DFT results

Calculations on ordered Ge0.25Sn0.75S1.75Te0.25 (P3m1) with rev-vdW-DF2 yield a formation energy per atom of -0.37 eV/atom.
With SOGGA, we obtain for the magnesium zirconium ruthenium germanide Mg2ZrRu4Ge (P4/mmm) a formation energy per atom of -0.19 eV/atom.
With MACE-MPA-0 (machine-learned potential), we obtain for the Sc-Co-Au compound Sc3CoAu2 (P4/mmm) a formation energy per atom of -0.64 eV/atom.
Calculations on WVS3Se (P3m1) with HSE06+D3(BJ) yield a formation energy per atom of -0.98 eV/atom.
With BLYP, we obtain for the scandium niobium nitride ScNbN2 (P-3m1) (remark: doubtful: it includes the strain energy of another functional's geometry) a formation energy per atom of -1.67 eV/atom.
Calculations on AlIn3N3P (P3m1) with PET-OMAD-S (machine-learned potential) yield a formation energy per atom of -0.19 eV/atom.
Calculations on In4Al3P6As (R3m) with r²SCAN yield a formation energy per atom of -0.49 eV/atom.
With r²SCAN, we obtain for the yttrium indium gallium antimonide YIn2Ga2Sb5 (Immm) a formation energy per atom of -0.17 eV/atom.
With LDA, we obtain for Y5O (R-3m) (remark: doubtful: it includes the strain energy of another functional's geometry) a formation energy per atom of -1.03 eV/atom.
With vdW-DF-cx, we obtain for the lutetium molybdenum nitride LuMoN2 (R-3m) (remark: doubtful: it includes the strain energy of another functional's geometry) a formation energy per atom of -1.43 eV/atom.
Calculations on the Ca-Sc-Al compound CaScAl6 (P4/mmm) with GGA-PBEsol yield a formation energy per atom of -0.32 eV/atom.
With PET-OMat-S (machine-learned potential), we obtain for the magnesium tin selenide MgSn4Se5 (R-3m) a formation energy per atom of -0.57 eV/atom.
With r²SCAN, we obtain for the Y-Pd-Sn compound YPd2Sn2 (I4/mmm) a formation energy per atom of -0.70 eV/atom.
With HSE, we obtain for AgInSe2 (Amm2) (remark: doubtful: it includes the strain energy of another functional's geometry) a formation energy per atom of -0.46 eV/atom. Experiment gives AgInSe2 (I-42d) a formation enthalpy of -241.8 kJ/mol, or -0.6265 eV/atom.
Calculations on fluorite-type GeO2 with PBEsol+D3(BJ) yield a formation energy per atom of -1.19 eV/atom. In the lab, GeO2 (phase not stated) shows a formation enthalpy of -580 kJ/mol (298 K).
With PET-OMAD-S (machine-learned potential), we obtain for Y4AlP5 (I4/m) a formation energy per atom of -1.33 eV/atom.